Compound, Symmetry, Theory, "E_onset (direct absorption, α = 1/μm) [eV]", Calculated excess of the optical onset over the energy gap [eV], "E_onset (direct absorption, α = 10/μm) [eV]", Direct absorption coefficient at 589 nm [per μm], Photovoltaic efficiency limit of a 0.5 μm film from direct optical transitions [%]
rhombohedral ordered Cs0.5Na0.5VBr4, R-3, r²SCAN+U+rVV10 shifted to the HSE06 gap, 3.22, 0.04, 3.31, 0.00, 2.5
monoclinic FrTl5Br6, C2/m, r²SCAN+rVV10 shifted to the HSE06 gap, 3.45, 0.11, 4.03, 0.00, 1.5
K2Cr2O7, P-1, r²SCAN shifted to the HSE06 gap, 4.28, 0.02, 4.34, 0.00, 0.0
rhombohedral KAgB2Cl8, R-3, r²SCAN shifted to the HSE06 gap, 5.99, 0.32, 6.82, 0.00, 0.0
tetragonal BaHg2O2Cl2, P4/mbm, r²SCAN shifted to the HSE06 gap, 3.78, 0.75, 4.48, 0.00, 0.6
tetragonal NaLi3GeO4, I41/a, r²SCAN shifted to the HSE06 gap, 5.91, 0.27, 6.29, 0.00, 0.0
tetragonal ordered SrSe0.25S0.75, P4/mmm, r²SCAN+rVV10 shifted to the HSE06 gap, 3.79, 0.52, 3.97, 0.00, 0.6
CsAlP2Se3S4, C2, r²SCAN+rVV10 shifted to the HSE06 gap, 3.27, 0.16, 3.52, 0.00, 2.4